Compound & Case & Functional & Remark & Initial-state C 1s XPS shift produced by the defect at a single atomic site 0.5 Å from its center [eV] & Initial-state C 1s XPS shift produced by the defect at a single atomic site 1.2 Å from its center [eV] & Initial-state C 1s XPS shift produced by the defect at a single atomic site 2.0 Å from its center [eV] & Initial-state Si 2p XPS shift produced by the defect at a single atomic site 2.2 Å from its center [eV] & Initial-state Si 2p XPS shift produced by the defect at a single atomic site 2.7 Å from its center [eV] & Initial-state O 1s XPS shift produced by the defect at a single atomic site 2.7 Å from its center [eV] \\
\hline
SiO2 on the polar faces of 4H-SiC (model 4) & regular C-C bond with added H (charge -1; 0.5 Å into the 4H-SiC from the interface at the Si face (0001) of 4H-SiC; nearest its centre are C at 0.5 Å, H at 1.0 Å and C at 1.2 Å) in a stack & PBEsol on HSE06 geometries & atoms' shifts narrowly missed their lab check; one small model of the interface; the named bond stays whole, and another breaks & -1.97 & -0.73 & -0.73 & -0.62 & -0.41 & -0.37 \\